When the etch step (*Si)Si(OH)3 + OH(g) → *Si• + Si(OH)4(g) (OH• breaking the last Si-Si back bond; once the site has reacted with 2 H2O) on Si(111), with one H on each top Si atom (1.15 nm² cell) is calculated with r2SCAN+rVV10 (remark: this method missed its lab check on barriers; no saddle was found; semilocal DFT tends to lower or remove radicals' barriers), the activation barrier (from the start of the path) is 0.00 eV.